Q: What does HSE06 on r2SCAN geometries give for an In atom (neighbours O at 2.12, 2.18, 2.19, 2.19 and 2.44 Å; H at 1.78 Å; nearest metal Ga at 3.19 Å; 1.78 Å from the defect) at interstitial H (charge -1; as H on metal; nearest metals In at 1.8 Å, In at 2.0 Å, Ga at 3.2 Å, In at 3.3 Å and Zn at 3.5 Å) in amorphous InGaZnO_x (In/Ga/Zn molar ratio 10/1/1) (remark: such values missed their lab check, which had only other elements; a learned potential made the glass; usually not the lowest form at this charge)?
A: The quadrupole coupling constant C_Q of ¹¹⁵In is -229 MHz and the asymmetry η_Q of the quadrupole coupling tensor is 0.67.